Simulation summary

dimolybdenum nitride (I41/amd, #141), randomly distributed Mo vacancies, 3.1 per 100 lattice sites, or 5% of the Mo sites / DFT-PBEsol (remark: the perfect host distorts too; even the perfect host changes shape in PBEsol, so it may not keep this structure) / ρ 9.30 g/cm³ / volume dilatation referred to a perfect lattice of as many sites (uncertain by no less than 0.5 percentage points) -1.4 %
HfO2 in the polar orthorhombic Pca2_1 structure with Gd replacing 6.25% and Ti replacing 3.12% of the cations, charge-balanced by vacancies on 1.56% of the O sites, stress-free, one quasi-random Hf29Gd2TiO63 cell / r2SCAN+rVV10 / mass density 10.136 g/cm³ / effective polar vibrational mode frequency 295 1/cm
w-GaN:La with La at 8.33% of cation sites, (0001) film at -3% biaxial strain, one quasi-random Ga44La4N48 cell / r2SCAN+rVV10 / mass density 6.461 g/cm³ / effective polar-mode frequency perpendicular to the c-axis 529 1/cm / effective polar phonon frequency along c 505 1/cm
tetragonal (P42/nmc) Hf0.5Zr0.5O2 with Y on 6.25% of the cation sites, Ce on 3.12% of the cation sites and compensating vacancies on 1.56% of the O sites, stress-free, one quasi-random Zr15Hf14Y2CeO63 cell / r2SCAN+rVV10 / mass density 8.003 g/cm³ / effective polar vibrational mode frequency 210 1/cm